Computed values

compound & symmetry & case & theory & result \\
\hline
tetragonal La$_2$YbS$_4$ (lanthanum ytterbium sulfide) & I-42d & temperature: 300 & DFT (r2SCAN) & fractional four-phonon contribution to the inverse lifetime of heat-carrying phonons at room temperature from Boltzmann transport theory at the r2SCAN level 13 %; κ-weighted median phonon MFP (r2SCAN, BTE, 300 K) 18.1 nm \\
AcCl3 & P63/m & - & r²SCAN+rVV10 & fractional four-phonon contribution to the inverse lifetime of heat-carrying phonons at room temperature from Boltzmann transport theory at the r2SCAN level 5 %; phonon thermal conductivity κ$_{ph}$ in the direction where it is highest, from the Boltzmann equation with r2SCAN at room temperature 3.91 W/m·K \\
monoclinic PbSn$_2$O$_6$ (lead tin oxide) & Cm & temperature: 300 & DFT (r2SCAN) & fractional four-phonon contribution to the inverse lifetime of heat-carrying phonons at room temperature from Boltzmann transport theory at the r2SCAN level 4 %; κ-weighted median phonon MFP (r2SCAN, BTE, 300 K) 78.4 nm \\
monoclinic CsUO$_3$Cl & P2$_1$/m & - & DFT (r2SCAN) & fractional four-phonon contribution to the inverse lifetime of heat-carrying phonons at room temperature from Boltzmann transport theory at the r2SCAN level 20 % \\
hexagonal AcBr$_3$ (actinium bromide) & P6$_3$/m & temperature: 300 & r²SCAN+rVV10 & fractional four-phonon contribution to the inverse lifetime of heat-carrying phonons at room temperature from Boltzmann transport theory at the r2SCAN level 6 %; κ-weighted median phonon MFP (r2SCAN, BTE, 300 K) 17.6 nm \\
hexagonal AuRhO$_2$ (gold rhodium oxide) & P6$_3$/mmc & temperature: 300 & DFT (r2SCAN) & fractional four-phonon contribution to the inverse lifetime of heat-carrying phonons at room temperature from Boltzmann transport theory at the r2SCAN level 11 %; κ-weighted median phonon MFP (r2SCAN, BTE, 300 K) 133.7 nm \\
orthorhombic ZnCrO$_4$ (zinc chromium oxide) & Cmcm & temperature: 300 & DFT (r2SCAN) & fractional four-phonon contribution to the inverse lifetime of heat-carrying phonons at room temperature from Boltzmann transport theory at the r2SCAN level 8 %; κ-weighted median phonon MFP (r2SCAN, BTE, 300 K) 18.9 nm \\
monoclinic Cs$_4$CuAgP$_2$ (cesium copper silver phosphide) & C2/m & temperature: 300 & DFT (r2SCAN) & fractional four-phonon contribution to the inverse lifetime of heat-carrying phonons at room temperature from Boltzmann transport theory at the r2SCAN level 16 %; κ-weighted median phonon MFP (r2SCAN, BTE, 300 K) 6.1 nm \\